triclinic NaCdSe (P-1, triclinic) was studied in r²SCAN+rVV10, where its electron density of states mass equals 0.75 m_e, its effective density of conduction states at 300 K equals 1.6e+19 per cm³, its distance to the next conduction band equals 0.97 eV, its hole mass equals 0.60 m_e, its hole density of states mass equals 1.6 m_e and its effective density of valence states at 300 K equals 4.9e+19 per cm³. Within r²SCAN, rhombohedral K4RuH6 (R-3c, rhombohedral) is found to have an electron density of states mass of 0.56 m_e, an effective density of conduction states at 300 K of 1e+19 per cm³, a distance to the next conduction band of 0.73 eV, a hole mass of 5.7 m_e, a hole density of states mass of 9.9 m_e and an effective density of valence states at 300 K of 7.8e+20 per cm³.